DFT results

## BaZnAl₃ (I4̄m2), (1 0 0) surface, 13.4-Å-thick slab
MS0 results
remark: doubtful: it includes the strain energy of another functional's geometry
γ_surf: 0.85 J m-2

## MgZn₂O₃ (C222₁), Al-on-Mg substitution (AlMg), substituted fraction x = 1/8
LDA results
remark: doubtful: it includes the strain energy of another functional's geometry
substitution energy E_sub: -0.95 eV

## CoSn₂, (100) slab, around 13 angstroms thick, outermost tin swapped out for zirconium
HSE12s results
WF: 3.04 eV

## KBi2NbO6 (C2/c), Rb replacing K, 1 of 4 replaced
PET-OMat-S+D3(BJ) (machine-learned potential) results
substitution energy E_sub: 0.15 eV

## BaTiO3 (Amm2), Lu substituting for Ba, 12.5% Lu
HSE06 results
calculated widest band gap in the vicinity of the Fermi level: 3.655 eV
calculated E_gap (HOMO-LUMO): 0.000 eV
lab value: undoped BaTiO3 (perovskite, P4mm): band gap = 3.22 eV

## BaGaSnSb₃ (P2₁/m), (0 1 0) surface, 9.0-Å-thick slab
HSE06 results
remark: doubtful: this k-mesh is coarse for a metal
IP: 4.04 eV

## MgLaPt₄Al₂ (R3̄m), Si-on-Al substitution (SiAl), substituted fraction x = 1/8
HSE06 results
substitution energy E_sub: 0.69 eV

## Sr₄Mg₃Ag, (110) slab, approximately 11 Å thick, indexed in the ordered unit cell, with Ba on the outermost Sr sites
r²SCAN results
density of states N(E) averaged over approximately E_F ± 0.2 eV: 1.062 states/eV per atom

## La₄BiAsSe₂ (P2/m), neutral La vacancy (VLa) (next to 1 As, 2 Bi and 3 Se), 32-site supercell, all Δμ = 0 relative to the elemental phases
PET-MAD-S 1.6 (machine-learned potential) results
formation energy: 2.77 eV

## SrHfO3 (Cmcm), Sc substituting for Sr (8-fold site), 1 in 8
HSE06 results
calculated widest band gap in the vicinity of the Fermi level: 4.468 eV
calculated E_gap (HOMO-LUMO): 1.048 eV
total spin moment per cell: 1 μB
maximum spin magnetic moment on a single atom: 0.740 μB
lab value: undoped SrHfO3 (cubic perovskite, Pm-3m): band gap = 6.1 eV

## CaMg4Au2 (P42/mnm), (001) surface, 6.7 Å film
HSE06 results
remark: doubtful: it includes the strain energy of another functional's geometry
γ_surf: 0.90 J m-2

## Sc₂Pt₂In (P4/mbm), (1 0 1) surface, 12.1-Å-thick slab
BEEF-vdW results
WF: 3.73 eV

## SrZnIn₂Sn (I4mm)
PBEsol results
K_0: 47 GPa

## LaAu4 (I4/mmm), (001) surface, 7.2 Å film
HSE06 results
calculated bandgap energy: 0.00 eV

## Ge₇S₂Te₅ (Cm), As-on-Te substitution (AsTe) (site 3 of 5), substituted fraction x = 1/15
PET-OMat-S (machine-learned potential) results
substitution energy E_sub: 0.43 eV

## MoInF₆ (R3̄), W-on-Mo substitution (WMo), substituted fraction x = 1/4
PBEsol results
total spin moment per cell: 6 μB
maximum spin magnetic moment on a single atom: 1.896 μB

## WMoS3Te (R3m), neutral Te-on-Mo antisite, 54-atom cell
rVV10 results
remark: doubtful: the moment doesn't fit the electron count, so bands are partly filled on this k-mesh
total spin moment per cell: 1.562 μB
maximum spin magnetic moment on a single atom: 0.139 μB

## pyrite-type MgO₂, Pt-on-Mg substitution (PtMg), 25% Pt doping
r²SCAN results
total spin moment per cell: 2.002 μB
maximum spin magnetic moment on a single atom: 0.332 μB

## TaRh2Ni (P4/mmm), neutral Rh vacancy, 32-atom cell
r²SCAN results
avg. 1NN radial relaxation around the defect (+ outward, − inward): -0.038 Å
displacement d_max of the most displaced host atom: 0.083 Å

## Cu₇In (Fm3̄m), Mn-on-Cu substitution (MnCu) (next to 10 Cu and 2 In), substituted fraction x = 1/28
r²SCAN results
density of states N(E) averaged over approximately E_F ± 0.4 eV: 0.283 states/eV per atom
spin polarization around the Fermi energy: -8.71 %
total spin moment per cell: 4.192 μB
maximum spin magnetic moment on a single atom: 4.010 μB

## ordered Sr₀.₅Ca₀.₅Ga (Amm2), (0 1 0) surface, 8.5-Å-thick slab
PBEsol results
WF: 2.80 eV

## K2NiO2 (I4/mmm)
r²SCAN results
E_f: -1.33 eV/atom

## Sr₃MgO (Pm3̄m), neutral O vacancy (VO), 40-site supercell
v2-sregTM results
density of states N(E) averaged over approximately E_F ± 0.4 eV: 0.772 states/eV per atom

## InSn₃Se₄ (P4/mmm), (1 1 0) surface, 14.8-Å-thick slab
LDA results
remark: doubtful: it includes the strain energy of another functional's geometry
γ_surf: 0.34 J m-2